compound, symmetry, system, observed, theory, magnetization M [μ_B/atom]
Cu3Au-type MnNi3, -, "+2% [110] uniaxial strain, lateral dimensions fixed", "unstrained MnNi3 (Cu3Au(L1_2) type, ordered, Pm-3m): saturation moment per atom 1.1 μB (extrapolated to 0 K, highest reported value)", LDA (VWN), 1.12
MnSbSnSr, Cmcm, -, -, r2SCAN meta-GGA, 1.06